We ran DFT-HSE06 on tetragonal LaOF in P4/nmm, No. 129 and found that its calculated band gap is 6.36 eV.
When Mg2Ga2TeS4 in P-3m1 is calculated with r2SCAN+rVV10, the energy of formation is -1.01 eV/atom.
When spinel Y₂MgTe₄ is calculated with DD-RSH-CAM with spin-orbit coupling, the calculated band gap is 1.31 eV.
We ran r2SCAN+rVV10 on NaReO4 in I41/a and found that its shear modulus is 19 GPa and its Young's modulus is 50 GPa.
We ran r2SCAN+rVV10 on LiGdCl₄ in I4₁/a, No. 88 and found that its energy of formation is -2.49 eV/atom.
When HgZrS₂ in C2/m, No. 12 is calculated with r2SCAN+rVV10, the plasma frequency along a is 0.88 eV, the plasma frequency along b is 1.96 eV, the plasma frequency along c is 2.83 eV and the highest plasma frequency of any direction is 2.84 eV.
We ran DFT-r2SCAN on Zn₂PbSiAs₄ in I-4, No. 82 and found that its density is 5.77 g/cm³, its energy above competing phases is 42 meV/atom and its cohesive energy is 2.93 eV/atom.
We ran DFT-r2SCAN on CuAsSe in Pmn21 and found that its energy of formation is -0.06 eV/atom.
When ScGaO₃ in C2/m, No. 12 is calculated with HSE06, of the electrons alone, at long wavelengths, the birefringence is 0.080 and the refractive index is 1.898.
We ran r2SCAN+rVV10 on warwickite MgGaO(BO₃) and found that its energy of formation is -2.63 eV/atom.
We ran DFT-r2SCAN on La₂Al₂Si₃ in C2/m, No. 12 and found that its energy of formation is -0.57 eV/atom.
We ran DFT-r2SCAN on the (310) surface of V4Zn5 in I4/mmm and found that its work function is 3.66 eV.
When Sr₄Ni₃O₉ in P321, No. 150 is calculated with r2SCAN+U with independent particles and r2SCAN+U's gap, where absorption reaches 1 per μm (remark: by direct transitions alone, 0.15 eV above the indirect gap), the photon energy at which absorption reaches 1 per μm is 1.78 eV.
When Hf₃TaAl₂C₂ in P3m1, No. 156 is calculated with DFT-r2SCAN, the calculated band gap is 0.00 eV.
When ScRhTe in F-43m, No. 216 (temperature: 600, bands: hse06, carriers: holes, doping: 19) is calculated with AMSET without the carriers' screening of phonons (r2SCAN's bands fitted to HSE06's, with spin-orbit coupling), the mobility of holes at 600 K by AMSET is 133 cm²/(V s), the mobility of holes at 600 K by AMSET along the second-best axis is 133 cm²/(V s), the share of polar phonons in the pure crystal's scattering of holes at 600 K is 95 %, the rate at which polar phonons scatter holes in the pure crystal at 600 K is 40.5 per ps, the mobility with 10¹⁹ holes per cm³ at 600 K by AMSET is 102 cm²/(V s) and the conductivity with 10¹⁹ holes per cm³ at 600 K by AMSET is 163 S/cm.
When NaV₂O₄ in Pmmn, No. 59 is calculated with DFT-r2SCAN, the density is 3.80 g/cm³, the energy above competing phases is 45 meV/atom and the cohesive energy is 5.63 eV/atom.